Computed values

Calculations on the recoil ejection of AlF2 from the surface of amorphous Al2O3 bearing OH, reconstructed and then loaded with 7.2 HF per square nanometre (outward-normal kick to the whole AlF2 group, 1 Al-O and 2 Al-F bonds to the surface, Al 1.99 Å below the highest atom, 1.11 nm² cell, 0 K) with DFT (r2SCAN) (remark: a learned potential made the glass) yield a length of its Al-O bond to the surface (before the kick) of 1.79 Å, a mean length of its Al-F bonds to the surface (before the kick) of 1.84 Å, a mean Al-F bond length within the group (before the kick) of 1.71 Å, a total Bader charge of the group (before the kick) of 0.82 e, a Bader charge of the kicked Al (before the kick) of 2.52 e and a mean Bader charge of the F bonded to it (before the kick) of -0.88 e.